Simulation summary

formula & symmetry & system & theory & Mg K-edge energy at the first inflection point (full core hole) [eV] & full-core-hole first-peak position in Mg 1s XAS [eV] & absorption cross-section at the first Mg K-edge peak with a full core hole [Mb] & energy of the strongest Mg K-edge peak (full core hole) [eV] \\
\hline
Li₅MgSbTe₂ & Imm2, no. 44 & element: Mg, hole: whole & r2SCAN, with a whole hole & 1306.3 & 1307.1 & 0.389 & 1307.1 \\